Computed values

With hybrid DFT (HSE06), we obtain for vanadium on the gallium site in beta-gallia (C2/m) (charge 0, spin 1, on the Ga site with 6 O at a mean 2.00 Å, about Cs symmetry, nucleus: Ga with 6 O at 1.94 to 2.08 Å, 3.05 Å from the atom with the most spin, mean of 2 alike) an e²qQ/h for ⁶⁹Ga of 9.35 MHz, an asymmetry parameter of the electric-field-gradient (EFG) tensor of 0.38, a Voronoi spin population of the atom of 0.005 electrons, a s-orbital spin population in the atom's PAW sphere of 0.004 electrons and a p-orbital spin population in the atom's PAW sphere of 0.001 electrons.